Calculated properties

- ordered CuAl0.5Ga0.5O2 (Imm2, #44): SevenNet-0 (machine-learned potential) frequency of the lowest Γ-point optical mode (negative values denote imaginary frequencies) 52.30 cm^-1
- PtCuAl3 (P3m1), -1% biaxial strain in the (0001) plane: DFT (r2SCAN) frequency of the lowest Γ-point optical mode (negative values denote imaginary frequencies) 123.6 cm^-1
- NiAl2 (P-3m1, #164), (0001)-plane biaxial strain: +1%: DFT (PBEsol) frequency of the lowest Γ-point optical mode (negative values denote imaginary frequencies) 170.3 cm^-1
- Co3Pd (P-6m2, #187): PET-OMat-S (machine-learned potential) frequency of the lowest Γ-point optical mode (negative values denote imaginary frequencies) 90.45 cm^-1
- cubic CsO4Cl, (001)-plane biaxial strain: +1.6%: PET-MAD-S 1.6 (machine-learned potential) frequency of the lowest Γ-point optical mode (negative values denote imaginary frequencies) 52.01 cm^-1
- ordered Cs0.25K0.75 (Fm-3m, #225): PW91 frequency of the lowest Γ-point optical mode (negative values denote imaginary frequencies) 45.52 cm^-1
- KLaTi2O6 (Fm-3m, #225): MACE-MPA-0 (machine-learned potential) frequency of the lowest Γ-point optical mode (negative values denote imaginary frequencies) -159.2 cm^-1
- HfTiSe4 (P-4m2): PET-OMat-S (machine-learned potential) frequency of the lowest Γ-point optical mode (negative values denote imaginary frequencies) -71.71 cm^-1
- CuO (cupric oxide), two-dimensional structure: DFT (PBEsol) frequency of the lowest Γ-point optical mode (negative values denote imaginary frequencies) 37.75 cm^-1
- ordered Mg0.5Cd0.5Al2O4 (F-43m, #216): SevenNet-0 (machine-learned potential) frequency of the lowest Γ-point optical mode (negative values denote imaginary frequencies) 148.8 cm^-1
- Co3Fe2Ni (Pmm2): MEAM (force field) frequency of the lowest Γ-point optical mode (negative values denote imaginary frequencies) 64.07 cm^-1
- ordered Hg0.875Zn0.125Se0.375Te0.625 (R3m, #160): Stillinger-Weber (force field) frequency of the lowest Γ-point optical mode (negative values denote imaginary frequencies) 14.84 cm^-1
- Ir2NiRuAl4 (Cmmm, #65): SevenNet-0 (machine-learned potential) frequency of the lowest Γ-point optical mode (negative values denote imaginary frequencies) 76.95 cm^-1
- CaCo2Se4 (Fd-3m, #227): PET-OMAD-S (machine-learned potential) frequency of the lowest Γ-point optical mode (negative values denote imaginary frequencies) 69.76 cm^-1
- Cs3BrI2 (C2/m, #12): DFT (PBEsol) frequency of the lowest Γ-point optical mode (negative values denote imaginary frequencies) 35.06 cm^-1
- InN (F-43m), -4.5% biaxial strain in the (001) plane: PBE+D3 frequency of the lowest Γ-point optical mode (negative values denote imaginary frequencies) 446.2 cm^-1
- TiMoCoAl (Pmmm, #47), (010)-plane biaxial strain: -3%: DFT (PBE) frequency of the lowest Γ-point optical mode (negative values denote imaginary frequencies) 119.4 cm^-1
- rock-salt ScS (Fm-3m), +2% biaxial strain in the (001) plane, other dimensions held: DFT (r2SCAN) frequency of the lowest Γ-point optical mode (negative values denote imaginary frequencies) 277.3 cm^-1
- CsCl-type iron monoaluminide, (001)-plane biaxial strain: -1.2%: CHGNet 0.3.0 (machine-learned potential) frequency of the lowest Γ-point optical mode (negative values denote imaginary frequencies) 242.0 cm^-1
- ZrTiC2 (P-6m2): PET-OMAD-S (machine-learned potential) frequency of the lowest Γ-point optical mode (negative values denote imaginary frequencies) 249.1 cm^-1
- TiSi (titanium monosilicide) (Cmmm, #65), uniaxial strain ε = -2% along [100]: DFT (PBE) frequency of the lowest Γ-point optical mode (negative values denote imaginary frequencies) 111.7 cm^-1
- ordered W0.5Mo0.5S2, two-dimensional structure, in-plane uniaxial ε = +1%, ⊥ shortest lattice translation: Stillinger-Weber (force field) frequency of the lowest Γ-point optical mode (negative values denote imaginary frequencies) 140.8 cm^-1
- ordered Mg1.5Zn1.5In2N4 (C2, #5): PET-OMat-S (machine-learned potential) frequency of the lowest Γ-point optical mode (negative values denote imaginary frequencies) 57.74 cm^-1
- Mg2ZnO3 (I4/mmm, #139): DFT (PBEsol) frequency of the lowest Γ-point optical mode (negative values denote imaginary frequencies) 159.7 cm^-1, average high-frequency dielectric constant 3.840, static refractive index n(0) averaged over directions 1.960, ne − no -0.027